Calculations on a C atom (bonded to 3 H and C; one of 2 alike) of intact adsorbed Mg(EtCp)2 on hydroxylated α-Al₂O₃(0001) (15.3 bridging OH/nm²) (surface coverage 0.73 nm⁻²) with HSE06 ΔSCF on r²SCAN+rVV10 geometries (remark: not checked against measurements; partly dissociated, with a bond stretched by over 18%) yield a core-level C 1s binding-energy shift (relative to C bonded to 3 H and C in gaseous Mg(EtCp)2, a mean over 2 such atoms) of -2.16 eV.